| formula | theory | remark | harmonic vibrational heat capacity per unit mass at 100 K [kJ/(kg K)] | harmonic vibrational heat capacity per unit mass at 150 K [kJ/(kg K)] | harmonic vibrational heat capacity per unit mass at 200 K [kJ/(kg K)] | harmonic vibrational heat capacity per unit mass at 250 K [kJ/(kg K)] | harmonic vibrational heat capacity per unit mass at 300 K [kJ/(kg K)] | harmonic vibrational heat capacity per unit mass at 400 K [kJ/(kg K)] |
|---|---|---|---|---|---|---|---|---|
| melt-quenched amorphous arsenic-antimony-selenium (11 at.% As, 42 at.% Sb and 47 at.% Se) | r²SCAN+rVV10 | a learned potential made the glass | 0.198 | 0.227 | 0.240 | 0.246 | 0.250 | 0.253 |